Computed values

| Formula | Symmetry | System | Functional | Remark | Result | lab value |
|---|---|---|---|---|---|---|
| As1 Ge1 La4 Se2 | #74 | Imma order with 62% unlike pairs | PBEsol | - | volume per atom 28.3 Å3/atom | - |
| B1 Rh3 Sm1 | #221 | - | PBEsol | - | DOS within ~0.2 eV of E_F 2.327 states/eV per atom; spin polarization near the Fermi level 72.04 %; shear modulus (VRH average) 75.97 GPa; VRH Young's modulus 200.8 GPa; C11 339.5 GPa; C12 112.0 GPa | - |
| Pb2 Sn1 Te4 Zn1 | #6 | - | PET-OMat-S (machine-learned potential) | without LO-TO splitting | highest Γ-point phonon frequency 182 cm⁻¹ | - |
| Ge4 Se2 Sn3 Te5 | #160 | - | PBEsol | - | density 6.379 g/cm^3; mean distance to the closest neighbouring atom 2.900 Å; a 4.208 Å; c-axis lattice parameter 73.45 Å; average Ge-site bond length (6 nearest neighbors) 2.931 Å | - |
| YTiTa2O8 | P2 | - | SCAN+rVV10 | - | computed electronic band gap 0.55 eV | - |
| Au1 K5 O2 Pt1 | #123 | - | MACE-MPA-0 (machine-learned potential) | - | bulk elastic modulus 20 GPa | - |
| Ru2Si3Ge | Pn-3m | - | MACE-MPA-0 (machine-learned potential) | without LO-TO splitting | highest Γ-point phonon frequency 296 cm⁻¹ | - |
| Ru6Ag6CuNi3 | Fmm2 | +6.75% shear strain between [001] and [100] | HSE06 | - | computed electronic band gap 0.00 eV | - |
| Ir3 Ru3 W2 | #164 | - | HSE06 | without LO-TO splitting | highest Γ-point phonon frequency 291 cm⁻¹ | - |
| ordered Ga0.75Al0.25Se0.75S0.25 | #156 | -0.75% biaxial strain in the (0001) plane | rev-vdW-DF2 | - | energy relative to the unstrained structure 1.165 meV atom⁻¹; half-trace of the in-plane stress tensor (compression negative) -0.874 GPa | - |
| Rb3ErV2O8 | P-3m1 | on the lattice of K3ErV2O8 | r2SCAN | - | maximum local spin moment 2.927 μB | - |
| WMoS6 | P3m1 | - | PBEsol | - | E_f -0.06 eV per atom | - |
| ordered TiTe0.5Se0.5 | #187 | - | HSE06 | - | computed electronic band gap 0.00 eV | - |
| spinel Ni2GeO4 | - | -3% uniaxial strain along [110] | PBEsol+U | - | maximum local spin moment 1.727 μB | unstrained Ni2GeO4 (spinel, Fd-3m): ordered moment = 2.2 μB (for Ni, neutron diffraction) |
| ordered Ta0.5Nb0.5W0.5Mo0.5 | #93 | - | PBEsol | - | volume per atom 16.4 Å3/atom | - |
| Hf4 N4 Zr1 | #87 | - | r2SCAN+SOC | doubtful: it includes the strain energy of another functional's geometry | E_f -1.72 eV per atom | - |